Q: What does one-shot HSE06 on r2SCAN+rVV10 orbitals and geometries give for a free-standing (100) slab of polar orthorhombic (Pca21) ZrO2 with 6 cation layers (polar axis c, 1×2 cell, bare, doped with 1 Ge for Zr per 51 Å² cell, dopants in the second cation layer) (remark: not checked against measurements; includes the doped film's leaving its phase)?
A: The solution energy (taking up rutile GeO2 and giving off monoclinic ZrO2) is -0.068 eV per Ge.